formula  space group  system  functional  result
Nb4W  I4/m  +1.5% biaxial strain in the (001) plane  PBEsol+SOC  density of states within about 0.2 eV of the Fermi level 1.127 states/eV per atom
PbGe7  P-4m2  -  GFN1-xTB (tight binding)  density of states within about 0.2 eV of the Fermi level 0.065 states/eV per atom; shear modulus (Hill average) 26.26 GPa; Young's modulus (Hill average) 69.35 GPa; elastic constant C11 101.0 GPa; elastic constant C12 40.74 GPa; elastic constant C13 50.64 GPa
TaTiGe₂Si₂  C2  -  r²SCAN  density of states within about 0.2 eV of the Fermi level 0.285 states/eV per atom; Drude plasma energy (mean over directions) 4.381 eV; resistivity times mean free path, ρλ (mean over directions) 19.22 10⁻¹⁶ Ω m²
tetragonal molybdenum dioxide  -  -  GGA-PBEsol  density of states within about 0.2 eV of the Fermi level 0.545 states/eV per atom; spin polarisation near the Fermi level 36.40 %; largest spin moment on one atom 1.198 μB
HfW2VC4  I4/mmm  -  GGA-PBEsol  density of states within about 0.2 eV of the Fermi level 0.477 states/eV per atom; shear modulus (Hill average) 202.9 GPa; Young's modulus (Hill average) 506.8 GPa; elastic constant C11 716.9 GPa; elastic constant C12 136.6 GPa; elastic constant C13 140.1 GPa
Sr₂ZnIn₃  Cm  -  TPSS  density of states within about 0.2 eV of the Fermi level 0.367 states/eV per atom
Ta₈MnMo  P-1  at 10 gigapascals  r²SCAN  density of states within about 0.2 eV of the Fermi level 0.842 states/eV per atom
CoPt2Ni  P2/m  -1.2% biaxial strain in the (001) plane  HSE12  density of states within about 0.2 eV of the Fermi level 0.268 states/eV per atom; spin polarisation near the Fermi level -6.10 %; largest spin moment on one atom 2.281 μB; energy relative to the unstrained cell 5.771 meV/atom; mean in-plane stress, positive in tension -5.725 GPa